Simulation summary

r2SCAN gives TeSe3 in P4/mmm (uniaxial strain ∥ [001]: +1.6%, transverse dimensions constant) (remark: without LO-TO splitting) a highest zone-center phonon frequency of 157 cm⁻¹.

PW91 gives Ba2LaNbO6 in C2/m (-2% biaxial strain in the (100) plane) a theoretical smallest direct gap of 3.268 eV.

PBEsol predicts that CsInS2 in I-42d has a volume of 31.4 Å³ per atom.

PBE+D3(BJ) gives TaNbW2S4Se4 in P-6m2 (ε_biax = -1.6% in the (0001) plane) a lowest optical phonon at the zone centre (negative if imaginary) of 16.39 cm⁻¹.

rSCAN predicts that an ultrathin sheet of CdF2 (cadmium fluoride) has an electron affinity of 4.58 eV.

r2SCAN gives Ba2TaRuO6 in P4/mmm a volume of 13.4 Å³ per atom.

LDA gives HfSSe in P3m1 (uniaxially strained by -1.5% along [0001]) a volume of 21.6 Å³ per atom.

MACE-MPA-0 (machine-learned potential) predicts that ZrSiN2O in Cm has a formation energy of -1.72 eV per atom.

PBEsol predicts that Ba2ZrNbO6 in Fm-3m has a density of states within about 0.2 eV of the Fermi level of 0.206 states/eV per atom, a shear modulus (Hill average) of 95.38 GPa, a Young's modulus (Hill average) of 241.3 GPa, an elastic constant C11 of 334.9 GPa, an elastic constant C12 of 89.41 GPa and an elastic constant C44 of 80.49 GPa.

PBEsol gives Fe2PtNi in Pmmm (uniaxially strained by -1.2% along [010]) a volume of 12.1 Å³ per atom.

r2SCAN gives NiAl2 in Immm a lowest optical phonon at the zone centre (negative if imaginary) of 209.9 cm⁻¹.

PBEsol predicts that CrCo2Al in Fm-3m ((001) biaxial strain, ε∥ = +2.4%, ε⊥ = 0) (remark: doubtful) has an energy relative to the unstrained cell of 17.95 meV/atom.

PET-OMat-S (machine-learned potential) predicts that Co2Ni6Si3Ge in P3m1 (pressure: 15 GPa) has a volume of 10.4 Å³ per atom.

MACE-MPA-0 (machine-learned potential) predicts that ZrTaAlC in P-6m2 has a transverse speed of sound in a polycrystal of 3.286 km/s and an elastic Debye temperature of 434.2 K.

PBE predicts that Pb2TiSnO6 in I4mm (at 3 GPa) (remark: doubtful: the cell's symmetry or starting geometry may have kept it from a lower structure) has a mean electron effective mass of 0.56 electron masses.

PBEsol gives Al3Cu2 in P-3m1 a density of 4.758 g/cm³, a mean distance to the nearest neighbour of 2.458 Å, a lattice constant a of 4.100 Å, a lattice constant c of 4.988 Å and a mean distance from the Cu site to its 11 nearest neighbours of 2.606 Å. Experimentally, it has a = 4.106, c = 5.094 Å (τ3).